Computed values

SnVTa in Imma by GGA-PBEsol => electronic density of states near the Fermi level (within about 0.2 eV) 0.795 states/eV per atom, shear modulus (VRH average) 72.93 GPa, aggregate Young's modulus Y (VRH) 191.9 GPa, orientationally averaged unscreened plasma frequency 3.112 eV, direction-averaged ρλ 15.18 10⁻¹⁶ Ω m², Poisson's ratio (Hill) 0.316
Al4Pd3Ir in P4/mmm by r²SCAN+SOC => cell volume per atom 14.0 Å³/atom
bcc barium metal, (001) in-plane biaxial strain of +3% by GGA-PBEsol => product of resistivity and electron mean free path in the ab plane 23.71 10⁻¹⁶ Ω m², ρλ along the c-axis 25.27 10⁻¹⁶ Ω m², energy relative to the unstrained structure 3.827 meV/atom, half-trace of the in-plane stress tensor (compression negative) 0.346 GPa
WCaSe2O2 in I41 by r²SCAN => hole conductivity effective mass (directional harmonic mean) 1.214 m_0, highest Γ-point phonon frequency of the simulation cell 865.0 cm⁻¹